DFT results

Task: estimate the the study of adsorption in HSE06 (starting from r²SCAN's structures) result for a (010) slab of orthorhombic NbV7F16 (space group Immm) (slab: large).
Answer: HSE06 adsorption energy of H -0.51 eV

Q: What does r²SCAN give for rhombohedral Mg12Zn3AlSe16 (space group R3m)?
A: The ρ is 3.61 g/cm³, the energy above the lowest-energy combination of other phases is 51 meV per atom and the cohesive energy (E_coh) is 3.42 eV per atom.